Computed values

Compound  System  Theory  Remark  Result
A-La₂O₃  Br_O defect, site 1a, first shell 6 × La and 6 × O at 2.94 Å on average, μ_i = μ_i(elemental)  HSE06 hybrid DFT  a lower state may be missing; not checked against measurements  ΔH_f (E_F = E_VBM + E_g/2) 2.45 eV; defect charge state q (E_F at midgap) 1 e; defect formation energy ΔH_D,q (q = +1, E_F = E_V) -0.18 eV
alpha-Al₂O₃  C_Al-C_Al pair, most stable geometry for each charge state  DD-r2SCAN  not checked against measurements  minimum principal component of the elastic dipole tensor, charge state +2, Fermi level at the valence band maximum (positive for expansion) -13.9 eV; P_2 (principal elastic dipole components ordered P_1 ≤ P_2 ≤ P_3, positive = expansive), q = +2, E_F = E_VBM -6.4 eV; maximum principal elastic dipole, charge +2, E_F − E_VBM = 0 (positive for expansion) 29.2 eV